Task: estimate the r2SCAN result for polar orthorhombic (Pca21) HfO2 with La on 6.25% of the cation sites, Sc on 6.25% of the cation sites and compensating vacancies on 3.12% of the O sites (stress-free, one quasi-random Hf28La2Sc2O62 cell, uniform polarization reversal with the polar and spacer layers swapping roles) (remark: not checked against measurements).
Answer: ferroelectric switching barrier 62.7 meV per formula unit, ΔE(reversed − initial), same dopant site occupancy 20.8 meV per formula unit and half the switched polarization along c 42.6 μC/cm²

Q: What does LDA give for wurtzite Al₀.₇₅Sc₀.₂₅N with 16.7% Y on the cation sublattice (ε = -1% (biaxial), (0001) film, Al₂₈Sc₁₂Y₈N₄₈ SQS supercell, collective wurtzite-to-wurtzite inversion via the layered-hexagonal geometry) (remark: not checked against measurements)?
A: The ferroelectric switching barrier is 241.7 meV per formula unit and the ΔE(reversed − initial), same dopant site occupancy is -2.1 meV per formula unit.

Task: estimate the r²SCAN+rVV10 result for polar orthorhombic (Pca21) ZrO2 with La on 3.12% of the cation sites and Ta on 3.12% of the cation sites (stress-free, one quasi-random Zr30LaTaO64 cell, uniform polarization reversal with oxygen crossing the cation planes, through Pbcm) (remark: not checked against measurements).
Answer: ferroelectric switching barrier 126.6 meV per formula unit, ΔE(reversed − initial), same dopant site occupancy 0.0 meV per formula unit and half the switched polarization along c 66.9 μC/cm²

Q: What does LDA give for polar orthorhombic (Pca21) HfO2 with Al on 6.25% of the cation sites and Ta on 6.25% of the cation sites (stress-free, one quasi-random Hf28Al2Ta2O64 cell, uniform polarization reversal through the tetragonal structure) (remark: not checked against measurements; the tetragonal structure is distorted)?
A: The ferroelectric switching barrier is 59.0 meV per formula unit, the ΔE(reversed − initial), same dopant site occupancy is 2.5 meV per formula unit and the half the switched polarization along c is 53.1 μC/cm².

Task: estimate the PBEsol result for wurtzite GaN with 16.7% Gd on the cation sublattice (ε = +3% (biaxial), (0001) film, Ga₄₀Gd₈N₄₈ SQS supercell, collective wurtzite-to-wurtzite inversion via the layered-hexagonal geometry) (remark: not checked against measurements).
Answer: ferroelectric switching barrier 312.7 meV per formula unit and ΔE(reversed − initial), same dopant site occupancy 1.0 meV per formula unit

Task: estimate the r²SCAN+rVV10 result for polar orthorhombic (Pca21) Hf0.5Zr0.5O2 with La on 6.25% of the cation sites and compensating vacancies on 1.56% of the O sites ((111) film at -2% biaxial strain, one quasi-random Hf15Zr15La2O63 cell, uniform polarization reversal through the tetragonal structure) (remark: not checked against measurements).
Answer: ferroelectric switching barrier 63.0 meV per formula unit, ΔE(reversed − initial), same dopant site occupancy 53.2 meV per formula unit, half the switched polarization along c 49.0 μC/cm² and out-of-plane spontaneous polarisation 29.2 μC/cm²

Q: What does r2SCAN give for the noncentrosymmetric orthorhombic Pca2₁ polymorph of Hf₀.₅Zr₀.₅O₂ (0% biaxially strained (001) film, disorder represented by a single Hf₁₆Zr₁₆O₆₄ SQS, concerted polarization flip via Pbcm as the oxygens pass between cations from one side of their plane to the other) (remark: not checked against measurements)?
A: The ferroelectric switching barrier is 164.5 meV per formula unit and the half the switched polarization along c is 68.5 μC/cm².

Q: What does LDA give for Lu-doped polar orthorhombic ZrO₂ (Pca2₁) with Lu on 6.25% of cation sites and charge-compensating vacancies on 1.56% of O sites (mechanically free, single SQS configuration Zr₃₀Lu₂O₆₃, uniform polarization flip, spacer layers turn polar and polar layers turn into spacers) (remark: not checked against measurements)?
A: The ferroelectric switching barrier is 30.8 meV per formula unit, the ΔE(reversed − initial), same dopant site occupancy is 15.2 meV per formula unit and the half the switched polarization along c is 50.8 μC/cm².

Task: estimate the r2SCAN result for In-doped polar orthorhombic HfO₂ (Pca2₁) with In on 6.25% of cation sites and charge-compensating vacancies on 1.56% of O sites (fully relaxed, one Hf₃₀In₂O₆₃ SQS, uniform shift-across (SA) switching path through Pbcm, O passing through the cation planes) (remark: not checked against measurements).
Answer: ferroelectric switching barrier 190.2 meV per formula unit, ΔE(reversed − initial), same dopant site occupancy 11.7 meV per formula unit and half the switched polarization along c 69.3 μC/cm²

Task: estimate the r²SCAN+rVV10 result for cation-deficient wurtzite AlN with 2.08% of cation sites vacant to compensate Hf on 6.25% of cation sites (no applied stress, one quasirandom Al₄₄Hf₃N₄₈ supercell, single-domain homogeneous reversal by way of the h-BN-type structure) (remark: not checked against measurements).
Answer: ferroelectric switching barrier 177.8 meV per formula unit, ΔE(reversed − initial), same dopant site occupancy 2.5 meV per formula unit and half the switched polarization along c 128.2 μC/cm²

Q: What does LDA give for wurtzite GaN with 8.33% Lu on the cation sublattice ((0001) film, +2% biaxial strain, one Ga₄₄Lu₄N₄₈ SQS, lowest-barrier unconstrained switching path found, 48 f.u.) (remark: not checked against measurements)?
A: The ferroelectric switching barrier is 98.1 meV per formula unit.

Q: What does HSE06 on r²SCAN+rVV10 geometries give for polar orthorhombic (Pca21) ZrO2 with Ce on 6.25% of the cation sites ((111) film at +3% biaxial strain, one quasi-random Zr30Ce2O64 cell, lowest unconstrained path found for polarization reversal in 32 formula units) (remark: not checked against measurements; its saddle is one of uniform reversal)?
A: The ferroelectric switching barrier is 0.1 meV per formula unit.

Task: estimate the HSE06 on r²SCAN+rVV10 geometries result for Ti-doped polar orthorhombic Hf₀.₅Zr₀.₅O₂ (Pca2₁) with Ti on 6.25% of cation sites (+1% biaxially strained (111) film, disorder represented by a single Hf₁₅Zr₁₅Ti₂O₆₄ SQS, concerted polarization flip via Pbcm as the oxygens pass between cations from one side of their plane to the other) (remark: not checked against measurements).
Answer: ferroelectric switching barrier 178.3 meV per formula unit

Task: estimate the LDA result for polar orthorhombic (Pca21) HfO2 with Si on 6.25% of the cation sites and uncompensated vacancies on 1.56% of the O sites (stress-free, one quasi-random Hf30Si2O63 cell, uniform polarization reversal through the tetragonal structure) (remark: not checked against measurements; the tetragonal structure is distorted).
Answer: ferroelectric switching barrier 60.3 meV per formula unit, ΔE(reversed − initial), same dopant site occupancy 30.5 meV per formula unit and half the switched polarization along c 48.9 μC/cm²

Q: What does r²SCAN+rVV10 give for Ba-doped polar orthorhombic HfO₂ (Pca2₁) with Ba on 3.12% of cation sites and charge-compensating vacancies on 1.56% of O sites ((001)-oriented film at +1% epitaxial strain, biaxial, one Hf₃₁BaO₆₃ special quasirandom structure, uniform switching in which polar layers become spacers and vice versa) (remark: not checked against measurements)?
A: The ferroelectric switching barrier is 40.3 meV per formula unit, the ΔE(reversed − initial), same dopant site occupancy is 25.0 meV per formula unit and the half the switched polarization along c is 45.8 μC/cm².

Q: What does HSE06 on r²SCAN+rVV10 geometries give for wurtzite GaN with Mg on 16.7% of the cation sites and Si on 16.7% of the cation sites (stress-free, one quasi-random Ga32Mg8Si8N48 cell, lowest unconstrained path found for polarization reversal in 48 formula units) (remark: not checked against measurements)?
A: The ferroelectric switching barrier is 95.2 meV per formula unit.

Task: estimate the r²SCAN+rVV10 result for polar orthorhombic (Pca21) Hf0.25Zr0.75O2 with Ce on 3.12% of the cation sites (stress-free, one quasi-random Zr24Hf7CeO64 cell, lowest unconstrained path found for polarization reversal in 32 formula units) (remark: not checked against measurements; its saddle is one of uniform reversal).
Answer: ferroelectric switching barrier 43.3 meV per formula unit

Task: estimate the r2SCAN result for the polar Pca2₁ phase of Hf₀.₅Zr₀.₅O₂ with 6.25 cat.% Ta and N on 3.12% of anion sites (mechanically free, single SQS configuration Hf₁₅Zr₁₅Ta₂O₆₂N₂, uniform polarization flip, spacer layers turn polar and polar layers turn into spacers) (remark: not checked against measurements; another path to the same state is lower).
Answer: ferroelectric switching barrier 64.7 meV per formula unit

Task: estimate the r²SCAN+rVV10 result for polar orthorhombic (Pca21) Hf0.5Zr0.5O2 with Gd on 12.5% of the cation sites and compensating vacancies on 3.12% of the O sites (stress-free, one quasi-random Hf14Zr14Gd4O62 cell, uniform polarization reversal with oxygen crossing the cation planes, through Pbcm) (remark: not checked against measurements).
Answer: ferroelectric switching barrier 163.7 meV per formula unit, ΔE(reversed − initial), same dopant site occupancy 26.0 meV per formula unit and half the switched polarization along c 69.7 μC/cm²

Task: estimate the r2SCAN result for wurtzite AlN with Y on 8.33% of the cation sites, with the dopants filling whole columns along c (stress-free, Al44Y4N48 cell, uniform polarization reversal through the layered hexagonal structure) (remark: not checked against measurements).
Answer: ferroelectric switching barrier 295.9 meV per formula unit and ΔE(reversed − initial), same dopant site occupancy 0.0 meV per formula unit

Task: estimate the LDA result for wurtzite ZnO with 16.7% Sr on the cation sublattice (no applied stress, one quasirandom Zn₄₀Sr₈O₄₈ supercell, single-domain homogeneous reversal by way of the h-BN-type structure) (remark: not checked against measurements).
Answer: ferroelectric switching barrier 137.1 meV per formula unit, ΔE(reversed − initial), same dopant site occupancy 6.3 meV per formula unit and half the switched polarization along c 78.3 μC/cm²

Q: What does r²SCAN+rVV10 give for cation-codoped polar orthorhombic HfO₂ containing Al (6.25% of cation sites) and Nb (6.25% of cation sites) (fully relaxed, one Hf₂₈Al₂Nb₂O₆₄ SQS, uniform shift-across (SA) switching path through Pbcm, O passing through the cation planes) (remark: not checked against measurements)?
A: The ferroelectric switching barrier is 154.0 meV per formula unit, the ΔE(reversed − initial), same dopant site occupancy is 3.2 meV per formula unit and the half the switched polarization along c is 74.0 μC/cm².

Q: What does r2SCAN give for Mg-Zr co-doped wurtzite AlN with 8.33% Mg and 8.33% Zr on the cation sites (no applied stress, one quasirandom Al₄₀Mg₄Zr₄N₄₈ supercell, single-domain homogeneous reversal by way of the h-BN-type structure) (remark: not checked against measurements)?
A: The ferroelectric switching barrier is 162.2 meV per formula unit, the ΔE(reversed − initial), same dopant site occupancy is 3.4 meV per formula unit and the half the switched polarization along c is 123.5 μC/cm².

Task: estimate the r2SCAN result for cation-codoped polar orthorhombic HfO₂ containing Y (6.25% of cation sites) and Ta (6.25% of cation sites) (unstressed, one Hf₂₈Y₂Ta₂O₆₄ SQS, uniform polarization inversion, polar → tetragonal → reversed polar) (remark: not checked against measurements).
Answer: ferroelectric switching barrier 68.0 meV per formula unit, ΔE(reversed − initial), same dopant site occupancy -3.5 meV per formula unit and half the switched polarization along c 51.4 μC/cm²

Q: What does PBEsol give for B-doped wurtzite AlN with B on 25% of cation sites, filling adjacent (0001) planes one after another (stress-free Al₃₆B₁₂N₄₈ supercell, coherent polarization reversal via the layered hexagonal structure) (remark: not checked against measurements)?
A: The ferroelectric switching barrier is 503.7 meV per formula unit and the ΔE(reversed − initial), same dopant site occupancy is -0.1 meV per formula unit.

Q: What does LDA give for wurtzite AlN with B on 8.33% of the cation sites ((0001) film at +3% biaxial strain, one quasi-random Al44B4N48 cell, uniform polarization reversal through the layered hexagonal structure) (remark: not checked against measurements)?
A: The ferroelectric switching barrier is 214.2 meV per formula unit and the ΔE(reversed − initial), same dopant site occupancy is 0.1 meV per formula unit.

Task: estimate the PBEsol result for polar orthorhombic (Pca21) ZrO2 with Al on 12.5% of the cation sites and compensating vacancies on 3.12% of the O sites (stress-free, one quasi-random Zr28Al4O62 cell, uniform polarization reversal with oxygen crossing the cation planes, through Pbcm) (remark: not checked against measurements; the polar phase is strongly distorted).
Answer: ferroelectric switching barrier 150.9 meV per formula unit, ΔE(reversed − initial), same dopant site occupancy 21.4 meV per formula unit and half the switched polarization along c 79.0 μC/cm²

Task: estimate the r²SCAN+rVV10 result for orthorhombic Pca2_1 ZrO₂ doped with Sn on 6.25% of the cation sites, with uncompensated vacancies on 1.56% of the O sites (mechanically free, single SQS configuration Zr₃₀Sn₂O₆₃, uniform polarization flip, spacer layers turn polar and polar layers turn into spacers) (remark: not checked against measurements).
Answer: ferroelectric switching barrier 45.1 meV per formula unit, ΔE(reversed − initial), same dopant site occupancy 20.5 meV per formula unit and half the switched polarization along c 49.9 μC/cm²

Task: estimate the LDA result for wurtzite AlN with 16.7% Sc on the cation sublattice (ε = -1% (biaxial), (0001) film, Al₄₀Sc₈N₄₈ SQS supercell, collective wurtzite-to-wurtzite inversion via the layered-hexagonal geometry) (remark: not checked against measurements).
Answer: ferroelectric switching barrier 368.0 meV per formula unit and ΔE(reversed − initial), same dopant site occupancy 1.1 meV per formula unit

Q: What does HSE06 on r²SCAN+rVV10 geometries give for wurtzite GaN with 8.33% La on the cation sublattice (ε = 0% (biaxial), (0001) film, Ga₄₄La₄N₄₈ SQS supercell, collective wurtzite-to-wurtzite inversion via the layered-hexagonal geometry) (remark: not checked against measurements)?
A: The ferroelectric switching barrier is 501.0 meV per formula unit.

Task: estimate the r²SCAN+rVV10 result for Ni-doped polar orthorhombic HfO₂ (Pca2₁) with Ni on 6.25% of cation sites and charge-compensating vacancies on 3.12% of O sites (fully relaxed, one Hf₃₀Ni₂O₆₂ SQS, uniform shift-across (SA) switching path through Pbcm, O passing through the cation planes) (remark: not checked against measurements).
Answer: ferroelectric switching barrier 177.0 meV per formula unit, ΔE(reversed − initial), same dopant site occupancy 25.9 meV per formula unit and half the switched polarization along c 69.6 μC/cm²

Task: estimate the r2SCAN result for wurtzite AlN with 16.7% La on the cation sublattice (ε = -3% (biaxial), (0001) film, Al₄₀La₈N₄₈ SQS supercell, collective wurtzite-to-wurtzite inversion via the layered-hexagonal geometry) (remark: not checked against measurements).
Answer: ferroelectric switching barrier 482.9 meV per formula unit, ΔE(reversed − initial), same dopant site occupancy 10.7 meV per formula unit and half the switched polarization along c 135.4 μC/cm²